crystal; space group; functional; cell volume per atom [Å^3/atom]
orthorhombic cesium phosphate (Cs3PO4); Pnma, no. 62; r²SCAN; 22